First-principles data

r2SCAN+rVV10 run on Y2TlTe (yttrium thallium telluride) in Cmcm finished: D_calc = 7.46 g/cm³, energy relative to the most stable decomposition products = -6 meV/atom, cohesive energy = 4.47 eV atom⁻¹, density of states at the Fermi level = 0.45 per eV per atom
r2SCAN run on Ba3CaP2Br2 in Cm finished: D_calc = 3.99 g/cm³, energy relative to the most stable decomposition products = 26 meV/atom, cohesive energy = 4.02 eV atom⁻¹
r2SCAN+rVV10 run on ZrAsTe in Immm finished: D_calc = 6.85 g/cm³, energy relative to the most stable decomposition products = -13 meV/atom, cohesive energy = 4.89 eV atom⁻¹, density of states at the Fermi level = 0.11 per eV per atom
r2SCAN run on Nb3NiSi3 (niobium nickel silicide) in C2/m finished: D_calc = 6.89 g/cm³, energy relative to the most stable decomposition products = 42 meV/atom, cohesive energy = 6.11 eV atom⁻¹, density of states at the Fermi level = 0.49 per eV per atom
r2SCAN run on brannerite-type ZnV2O6 in C2/m finished: D_calc = 4.36 g/cm³, energy relative to the most stable decomposition products = 4 meV/atom, cohesive energy = 5.43 eV atom⁻¹; vs experimental value: ZnV2O6 (C2): density = 4350 kg/m³
r2SCAN run on Sc2Mn12Si7 (scandium manganese silicide) in P-6 finished: D_calc = 5.30 g/cm³, energy relative to the most stable decomposition products = 40 meV/atom, cohesive energy = 4.19 eV atom⁻¹, density of states at the Fermi level = 0.36 per eV per atom
r2SCAN+rVV10 run on Ag2HgSnSe4 in Pmn21 finished: D_calc = 6.40 g/cm³, energy relative to the most stable decomposition products = 14 meV/atom, cohesive energy = 2.93 eV atom⁻¹, density of states at the Fermi level = 0.00 per eV per atom; vs experimental value: density = 6.523 g/cm³ (orthorhombic, calculated from X-ray data)
r2SCAN+rVV10 run on CaIn2Sb2 (calcium indium antimonide) in P63/mmc finished: D_calc = 5.38 g/cm³, energy relative to the most stable decomposition products = -16 meV/atom, cohesive energy = 3.19 eV atom⁻¹, density of states at the Fermi level = 0.03 per eV per atom
r2SCAN+U run on Zn2VO4 (zinc vanadium oxide) in Imma finished: D_calc = 5.52 g/cm³, energy relative to the most stable decomposition products = 20 meV/atom; vs experimental value: Zn2VO4 (Fd-3m): density = 5200 kg/m³
r2SCAN+rVV10 run on LiGe2Te3 in Pnma finished: D_calc = 5.52 g/cm³, energy relative to the most stable decomposition products = 45 meV/atom, cohesive energy = 3.16 eV atom⁻¹, density of states at the Fermi level = 0.20 per eV per atom
r2SCAN+rVV10 run on Cd2OS in I-42d finished: D_calc = 5.66 g/cm³, energy relative to the most stable decomposition products = 87 meV/atom, cohesive energy = 3.11 eV atom⁻¹
r2SCAN run on Li16Tl15Zn16AuS32 in P1 finished: D_calc = 5.37 g/cm³, energy relative to the most stable decomposition products = 54 meV/atom, cohesive energy = 3.14 eV atom⁻¹
r2SCAN+rVV10 run on IrSbSe4 in C2/m finished: D_calc = 7.28 g/cm³, energy relative to the most stable decomposition products = -20 meV/atom, cohesive energy = 3.87 eV atom⁻¹
r2SCAN run on intermetallic LaCuSn in P63/mmc finished: D_calc = 7.06 g/cm³, energy relative to the most stable decomposition products = -50 meV/atom, cohesive energy = 4.36 eV atom⁻¹, density of states at the Fermi level = 0.17 per eV per atom
r2SCAN+U run on Ho8Cr7TaO32 (holmium chromium tantalum oxide) in I-42m finished: D_calc = 6.26 g/cm³, energy relative to the most stable decomposition products = 21 meV/atom
rev-vdW-DF2 run on Hf3Se2 (hafnium selenide) in I4/mmm finished: D_calc = 10.99 g/cm³, energy relative to the most stable decomposition products = 39 meV/atom, density of states at the Fermi level = 0.34 per eV per atom
r2SCAN+U run on V2Mo2O11 (vanadium molybdenum oxide) in R-3m finished: D_calc = 3.70 g/cm³, energy relative to the most stable decomposition products = 108 meV/atom
r2SCAN+rVV10 run on NaMnCl4 (sodium manganese chloride) in C2/c finished: D_calc = 2.60 g/cm³, energy relative to the most stable decomposition products = 10 meV/atom, cohesive energy = 3.29 eV atom⁻¹
r2SCAN+U run on Li7W5O16 in P1 finished: D_calc = 6.56 g/cm³, energy relative to the most stable decomposition products = 88 meV/atom
r2SCAN run on intermetallic Fe3Pd8 in I4/mmm finished: D_calc = 10.76 g/cm³, energy relative to the most stable decomposition products = 16 meV/atom, cohesive energy = 4.40 eV atom⁻¹, density of states at the Fermi level = 0.60 per eV per atom
HSEsol run on Ag8In8AsTe15 in C2 finished: D_calc = 6.06 g/cm³, energy relative to the most stable decomposition products = 32 meV/atom
r2SCAN+rVV10 run on CdZnTe2 (cadmium zinc telluride) in I-42d finished: D_calc = 5.77 g/cm³, energy relative to the most stable decomposition products = 4 meV/atom, cohesive energy = 2.53 eV atom⁻¹
r2SCAN run on intermetallic Ba3PdZn2 in Pnma finished: D_calc = 5.06 g/cm³, energy relative to the most stable decomposition products = 41 meV/atom, cohesive energy = 2.52 eV atom⁻¹, density of states at the Fermi level = 0.83 per eV per atom
r2SCAN run on La3VSi6O18 in P1 finished: D_calc = 3.99 g/cm³, energy relative to the most stable decomposition products = 86 meV/atom, cohesive energy = 6.59 eV atom⁻¹